1. pair of neutral Cl and Ti atoms in vacuum, lowest electronic state found, the interaction energy over the bare nuclei's repulsion: scalar-relativistic r2SCAN (remark: not checked against measurements) V(r)/[Z₁Z₂e²/(4πε₀r)] at a separation of 0.2 Å 0.271, V(r)/[Z₁Z₂e²/(4πε₀r)] at a separation of 0.25 Å 0.218, V(r)/[Z₁Z₂e²/(4πε₀r)] at a separation of 0.3 Å 0.173, V(r)/[Z₁Z₂e²/(4πε₀r)] at a separation of 0.35 Å 0.138, V(r)/[Z₁Z₂e²/(4πε₀r)] at a separation of 0.4 Å 0.112, V(r)/[Z₁Z₂e²/(4πε₀r)] at a separation of 0.45 Å 0.0919
2. added Al atom in a-Ni55W45, relaxed from the largest voids, mean over sites: PBEsol on r2SCAN geometries (remark: not checked against measurements; a learned potential made the glass; other atoms move most in some hops) transition-state solution energy for the easiest hop, relative to bulk aluminum 1.76 eV
3. Mg and W co-doped wurtzite AlN (6.25% and 2.08% of cation sites, respectively), stress-free, one quasi-random Al44Mg3WN48 cell: HSE06 (remark: this method missed its lab check) calculated VBM–CBM gap (counting any defect levels) 3.07 eV
4. gas-phase dissociative electron attachment e⁻ + InCpMe → InMe + Cp⁻: r2SCAN-D4//ωB97X-D3(BJ) (remark: not checked against measurements) 0 K thermochemical limit for the reaction -0.41 eV
5. ZnEt2 adsorbed on hydroxylated monoclinic HfO2(-111), with 2.3 terminal OH and 2.3 bridging OH per nm², coverage 0.76 per nm², intact: RPA+rSE@PBEsol//r2SCAN+rVV10 (remark: not checked against measurements) binding energy to the surface (negative if bound) -1.60 eV
6. bare W(110), surface W atom (bonded to H and 10 W, and to C and Ga of the adsorbate; level with the adsorbate-free surface's top heavy atom) beside reacted GaEt3 (split into C4H10Ga (on W) and C2H5 (on W)), coverage 0.88 per nm²: r2SCAN on r2SCAN+rVV10 geometries (remark: other products may be lower) atoms-in-molecules (AIM) charge on W in the ground state 0.22 e, final-state Bader charge of W, including the core-hole charge -0.38 e
7. α-cristobalite SiO2(101) with 4.9 single silanols per nm², O atom (in a molecule with no bond to the surface; bonded to C; accepting 2 H bonds from O) of intact adsorbed acetylacetone (enol), coverage 0.61 per nm²: PBEsol ΔSCF on r2SCAN+rVV10 geometries (remark: its lab check passed, but had no case like this) O 1s core ionization energy (relative to the vacuum level of the surface with no adsorbate, calibrated using one experimental peak) 537.91 eV, EB(O 1s) − EB(substrate O 1s) -0.03 eV
8. pristine Au(111), ordered monolayer of the carboxylic acid C13H26O2 (R-COOH → RCOO* + ½ H2, R = dodecyl), 4.58 molecules per nm², 1 per cell: r2SCAN+rVV10 on rev-vdW-DF2 geometries (remark: this kind of calculation missed its lab check; such changes were mostly too negative; without the herringbone reconstruction) ΔWF upon coating -0.74 eV
9. pair of neutral C and Hg atoms in vacuum, lowest electronic state found, positive if the Hg end is positive: scalar-relativistic r2SCAN permanent dipole moment (PDM) at R = 0.5 Å -1.46 D, permanent dipole moment (PDM) at R = 0.6 Å -3.24 D, permanent dipole moment (PDM) at R = 0.7 Å -2.22 D, permanent dipole moment (PDM) at R = 0.8 Å -1.68 D, permanent dipole moment (PDM) at R = 0.9 Å -1.13 D, permanent dipole moment (PDM) at R = 1 Å -0.49 D
10. otherwise clean (110)-oriented GaAs surface, reaction H* + H* → H2(g) (recombinative desorption) at two top atoms that surface each other across a trough (Ga-H and As-H), 1.35 nm² cell: RPBE//r2SCAN+rVV10 (remark: r2SCAN+rVV10 missed its lab check on barriers) barrier height 0.56 eV, reverse barrier from the adsorbed products 1.00 eV
11. Ru(0001)-p(2×2)-O (θ = 1/4, hcp sites), C atom (bonded to 3 H and C) of intact adsorbed EtCOOH, coverage 0.99 per nm²: PBEsol ΔSCF on r2SCAN+rVV10 geometries (remark: not checked against measurements; the hole is probably overscreened in this small cell) C 1s XPS chemical shift from C bound to 3 H and one C in gas-phase CH3CH2COOH, with the work function of the surface before adsorption added -0.65 eV
12. *SiH3F → *SiH3 + *F on CoSi2(111) (Si-terminated): RPBE//rev-vdW-DF2 ETS − EIS, with the adsorbed reactant as initial state 1.00 eV, energy of the activated complex relative to the reactant in the gas phase 1.09 eV